## In4Al2P3As3 [P3m1], on the lattice of In4Ga2P3As3
DFT-PBEsol results
electron band mass: 0.05 m₀

## Al2Ta4CN [P-31m]
DFT-PBEsol results
electronic density of states near the Fermi level (within about 0.4 eV): 0.379 states/eV per atom

## AlGa2In4As7 [C2], (001) plane strained biaxially by +1.6%, remaining dimensions unchanged
DFT (r2SCAN) results
computed smallest direct gap: 0.352 eV

## ScRbTe2 [P6_3/mmc]
DFT (r2SCAN) results
C13: 18.87 GPa
C33: 59.73 GPa
C44: 20.01 GPa
Poisson's ratio (Voigt–Reuss–Hill average): 0.250
longitudinal sound velocity vl (polycrystalline): 3.533 km s⁻¹
polycrystalline shear wave velocity: 2.039 km s⁻¹